Calculated properties

| Compound | Symmetry | Theory | Result |
|---|---|---|---|
| Sr2AgSn | Fm-3m | r2SCAN | density of electronic states at εF 0.61 per eV per atom |
| Er2P3N7 | P-42_1m, tetragonal | r2SCAN | enthalpy of formation -1.34 eV/atom |
| Ca-Pd-Zn compound CaPd2Zn9 | I4_1/amd, tetragonal | r2SCAN | worst-axis ρ0λ 15.6 ×10⁻¹⁶ Ω m² |
| Ca-Y-Pd compound CaY2Pd | Cmcm, orthorhombic | r2SCAN | electron occupation of the 4d subshell per yttrium atom 2.1; EF-referenced center of mass of the occupied Y 4d partial DOS -1.35 eV; electron occupation of the 4d subshell per palladium atom 9.3; EF-referenced center of mass of the occupied Pd 4d partial DOS -3.48 eV |
| Sc6AsTe3Se2 | C2/m, monoclinic | r2SCAN | 11 component of the elastic stiffness tensor in Voigt notation 129 GPa; 12 component of the elastic stiffness tensor in Voigt notation 43.7 GPa; 13 component of the elastic stiffness tensor in Voigt notation 52.1 GPa; 22 component of the elastic stiffness tensor in Voigt notation 127 GPa; 23 component of the elastic stiffness tensor in Voigt notation 52.8 GPa; 33 component of the elastic stiffness tensor in Voigt notation 126 GPa |
| CsTl2AcBr6 (cesium thallium actinium bromide) | R3, rhombohedral | r2SCAN + spin-orbit coupling | r2SCAN band gap with spin-orbit coupling 3.71 eV |
| Zr4Nb2In3C3 (zirconium niobium indium carbide) | C2/c, monoclinic | r2SCAN | density of electronic states at εF 0.41 per eV per atom |
| Na2MgUSe4 (sodium magnesium uranium selenide) | P2/m, monoclinic | r2SCAN+rVV10 | hole effective mass along the b axis 0.53 m0 |